Simulation summary

PBEsol on HSE06 geometries predicts that Mg_Ga–In_Ga in GaN (charge 0, spin 1/2, about C1 symmetry, nucleus: Ga with 4 N at 1.91 to 1.96 Å, 1.91 Å from the atom with the most spin, the 2nd highest in isotropic coupling's size of 3 such) (remark: may not be the lowest state of this charge; the cell is far too small for this state; not a gapped ground state in this method; sensitive to the k-mesh) has a quadrupole coupling eQVzz/h of ⁶⁹Ga of -12.0 MHz and a net spin on the atom (in its Voronoi cell) of 0.000 electrons. PBEsol on HSE06 geometries predicts that C on O's site next to Sn on Ga's site in β-Ga2O3 in C2/m (charge 0, spin 1/2, on the Ga site with 6 O at a mean 2.00 Å and the O site with 3 Ga at a mean 1.87 Å, about Cs symmetry, nucleus: Ga with 6 O at 1.95 to 2.11 Å, 3.36 Å from the atom with the most spin) (remark: this charge is never the stable one) has a quadrupole coupling eQVzz/h of ⁶⁹Ga of 12.9 MHz and a net spin on the atom (in its Voronoi cell) of 0.000 electrons. PBEsol on HSE06 geometries gives a W_In center in InGaZnO₄ in P2/m (Ga and Zn ordered in rows, charge +2, spin 1/2, on the In site with 6 O at a mean 2.19 Å, about Ci symmetry, nucleus: Ga with 5 O at 1.86 to 2.11 Å, 3.64 Å from the atom with the most spin, mean of 2 alike) (remark: sensitive to the k-mesh) a quadrupole coupling eQVzz/h of ⁶⁹Ga of 19.3 MHz and a net spin on the atom (in its Voronoi cell) of 0.002 electrons.